Compound	Space group	Method	Average volume per atom [A^3/atom]
hexagonal RbLa2F7	P63/mmc, hexagonal	DFT (r2SCAN)	18.6
orthorhombic BaPoO3	Pnma, orthorhombic	r2SCAN+rVV10	16.8
K3CuAu2Bi2	C2/m	r2SCAN+rVV10	29.2
trigonal Li3CuBr3Cl	P3m1, trigonal	DFT (r2SCAN)	23.2